DFT (r2SCAN) predicts that MgCu2Ga (space group Fm-3m) has a Cu 3d electron count per atom (filled states) of 9.8, an occupied Cu 3d band centre relative to EF of -3.64 eV, a Ga 4s electron count per atom (filled states) of 1.4, an occupied Ga 4s band centre relative to EF of -7.16 eV, a Ga 4p electron count per atom (filled states) of 3.3 and an occupied Ga 4p band centre relative to EF of -3.52 eV.
DFT (r2SCAN) gives Fe1 Sb2 Sc3 Zr3 (space group P-62m) a Sc atomic magnetic moment μ(Sc) of -0.17 μ_B and a Fe atomic magnetic moment μ(Fe) of 2.42 μ_B.
r2SCAN+U predicts that Li5WO5 (space group C2/m) has a largest sphere-integrated spin magnetisation of 0.41 μ_B.
DFT (r2SCAN) gives Ga1 Hf4 Si3 (space group Pmm2) a shear modulus G of 93.4 GPa, a Young's modulus of 233 GPa, a Poisson's ratio of 0.25, a density ρ of 10.4 g cm⁻³, a bulk modulus of 152 GPa and an AU of 0.71.
DFT (r2SCAN) gives In5 Ir3 Sr2 (space group Cmc2_1) an Ir 5d electron count per atom (filled states) of 8.3, an occupied Ir 5d band centre relative to EF of -2.03 eV, an In 5s electron count per atom (filled states) of 1.2, an occupied In 5s band centre relative to EF of -5.64 eV, an In 5p electron count per atom (filled states) of 2.1 and an occupied In 5p band centre relative to EF of -2.96 eV.
DFT (r2SCAN) gives SrZrNi2As2 (space group P63/mmc) a L* (CIELAB colour) of 70, a CIELAB a* of -2, a b* coordinate in CIELAB colour space of 6 and a C* of 6.
DFT (r2SCAN) gives As1 Ca1 Cu1 O4 (space group Imma) an O 2p electron count per atom (filled states) of 5.1 and a centre of gravity of the occupied O 2p states with respect to the top of the valence band of -4.43 eV.
DFT (r2SCAN) predicts that C2 S1 Y6 (space group C2/m) has a DOS(EF) of 0.54 per eV per atom.